* gas-phase negative-ion formation process GeF + e⁻ → F⁻ + Ge: PBE0-D3(BJ)//ωB97X-D3(BJ) (remark: not checked against measurements; an atom's spin-orbit lowering may be too small) reaction threshold energy from thermochemistry at 0 K 1.96 eV